Simulation summary

According to GGA-PBEsol, φ-AgIn2 (space group I4/mcm) (-3% biaxial strain in the (110) plane) has an average DOS within approximately ±0.2 eV of the Fermi level of 0.378 states/eV per atom and an average in-plane stress (tensile positive) of -2.197 GPa. At the OFR2 level, Sc2Ru2Al (space group Immm) (+1.6% biaxial strain in (001), no Poisson relaxation) shows an average DOS within approximately ±0.2 eV of the Fermi level of 0.659 states/eV per atom. At the vdW-DF3-opt1 level, In2AlSb3 (space group Cm) shows an average DOS within approximately ±0.2 eV of the Fermi level of 0.416 states/eV per atom. According to GGA-PBEsol, ScGe (space group Cmcm) (+1.6% biaxial strain in the (001) plane, other dimensions held) has an average DOS within approximately ±0.2 eV of the Fermi level of 0.507 states/eV per atom, a mean Fermi velocity ⟨vF⟩ of 4.444 10⁵ m/s, a strain energy of 6.887 meV/atom and an average in-plane stress (tensile positive) of 3.506 GPa. At the TM level, Mo6GeSi (space group Pm-3) shows an average DOS within approximately ±0.2 eV of the Fermi level of 0.499 states/eV per atom. At the HSE level, InTe (space group Fm-3m) (remark: doubtful: the k-mesh, or the interpolation on it, may be too coarse) shows an average DOS within approximately ±0.2 eV of the Fermi level of 0.459 states/eV per atom and a mean Fermi velocity ⟨vF⟩ of 9.845 10⁵ m/s. According to HSE, YNi4Sn (space group Cmmm) has an average DOS within approximately ±0.2 eV of the Fermi level of 0.499 states/eV per atom, a VRH shear modulus G of 60.64 GPa, a Young's modulus E in the Hill approximation of 158.9 GPa, a Poisson's ratio (Hill) of 0.310, a polycrystalline longitudinal elastic wave velocity vl of 5.203 km/s and an aggregate shear-wave velocity VS of 2.729 km/s. At the GGA-PBEsol level, SrCuGe3 (space group I4mm) shows an average DOS within approximately ±0.2 eV of the Fermi level of 0.233 states/eV per atom. According to r2SCAN+D3(BJ), AgCuSn (space group P-6m2) has an average DOS within approximately ±0.2 eV of the Fermi level of 0.261 states/eV per atom and a mean Fermi velocity ⟨vF⟩ of 10.13 10⁵ m/s. At the BEEF-vdW level, HfScTa4 (space group F-43m) shows an average DOS within approximately ±0.2 eV of the Fermi level of 2.370 states/eV per atom. At the HSE level, HfAgPtZn (space group I-4m2) shows an average DOS within approximately ±0.2 eV of the Fermi level of 0.440 states/eV per atom, a mean Fermi velocity ⟨vF⟩ of 6.117 10⁵ m/s, a VRH shear modulus G of 27.48 GPa, a Young's modulus E in the Hill approximation of 77.76 GPa, an elastic constant C11 of 203.5 GPa and an elastic constant C12 of 108.8 GPa. At the GGA-PBEsol level, C15 TaV2 (+1.6% biaxial strain in (111), no Poisson relaxation) shows an average DOS within approximately ±0.2 eV of the Fermi level of 1.567 states/eV per atom, a strain energy of 10.08 meV/atom and an average in-plane stress (tensile positive) of 6.595 GPa. At the HSE level, WTi2Al (space group P42/mmc) shows an average DOS within approximately ±0.2 eV of the Fermi level of 1.204 states/eV per atom. According to LDA, HfPdNi2Ge2 (space group P4mm) ((001) plane strained biaxially by +1%) has an average DOS within approximately ±0.2 eV of the Fermi level of 0.956 states/eV per atom, a strain energy of 1.017 meV/atom and an average in-plane stress (tensile positive) of 1.337 GPa. At the r²SCAN level, RhPt5 (space group C2/m) shows an average DOS within approximately ±0.2 eV of the Fermi level of 1.763 states/eV per atom. According to r²SCAN, TaW2Mo (space group Immm) (at p = 8 GPa) has an average DOS within approximately ±0.2 eV of the Fermi level of 0.362 states/eV per atom and a mean Fermi velocity ⟨vF⟩ of 8.186 10⁵ m/s. According to HSE, BaNiPF (space group P4/nmm) ((001) plane strained biaxially by +0.8%) has an average DOS within approximately ±0.2 eV of the Fermi level of 0.284 states/eV per atom. According to r²SCAN, CaIrSi3 (space group I4mm) has an average DOS within approximately ±0.2 eV of the Fermi level of 0.366 states/eV per atom. According to r2SCAN-L, L12 NiPt3 (space group Pm-3m) has an average DOS within approximately ±0.2 eV of the Fermi level of 1.568 states/eV per atom, a mean Fermi velocity ⟨vF⟩ of 2.881 10⁵ m/s and a largest atomic spin magnetic moment of 0.853 Bohr magnetons. At the BEEF-vdW level, HfZr2Pt3Sn3 (space group Amm2) shows an average DOS within approximately ±0.2 eV of the Fermi level of 0.563 states/eV per atom. At the HSE level, Zn2Al (space group Cmmm) shows an average DOS within approximately ±0.2 eV of the Fermi level of 0.251 states/eV per atom. According to r²SCAN, Ta3NbN4 (space group P-6m2) has an average DOS within approximately ±0.2 eV of the Fermi level of 0.032 states/eV per atom. At the rSCAN level, CsCl-type cobalt monosilicide ((001) plane strained biaxially by -2.25%) shows an average DOS within approximately ±0.2 eV of the Fermi level of 0.443 states/eV per atom, a mean Fermi velocity ⟨vF⟩ of 3.488 10⁵ m/s, a near-EF spin polarization of -52.81 % and a largest atomic spin magnetic moment of 0.837 Bohr magnetons. At the GGA-PBEsol level, LaAl (space group P63/mmc) (on the lattice of SrAl) shows an average DOS within approximately ±0.2 eV of the Fermi level of 1.621 states/eV per atom.